DFT results

## Ba2AuSn16 (#227)
r2SCAN results
shear elastic modulus: 16 GPa
E: 43 GPa

## ordered Mg0.25Hg0.75S (#121)
r2SCAN+rVV10 results
shear elastic modulus: 15 GPa
E: 40 GPa

## antiperovskite Nd3InN (Pm-3m)
r2SCAN results
shear elastic modulus: 57 GPa
E: 138 GPa

## V4C3 (R-3m)
r2SCAN results
shear elastic modulus: 165 GPa
E: 412 GPa

## AlV2N3 (R-3m)
r2SCAN results
shear elastic modulus: 261 GPa
E: 617 GPa

## Zn4In15GaO4N16 (#1)
r2SCAN+rVV10 results
shear elastic modulus: 52 GPa
E: 140 GPa

## Hf3TiN4 (I4/mmm)
PBEsol results
shear elastic modulus: 174 GPa
E: 434 GPa

## U4MoCr (#191)
LDA results
shear elastic modulus: 110 GPa
E: 281 GPa